| Formula | Symmetry | System | Functional | Remark | Highest phonon wavenumber at q = 0 (without LO–TO splitting) [cm^-1] |
|---|---|---|---|---|---|
| InScCu2O2Te2 | P4mm | at 15 GPa | PET-OMat-S (machine-learned potential) | without LO-TO splitting | 562 |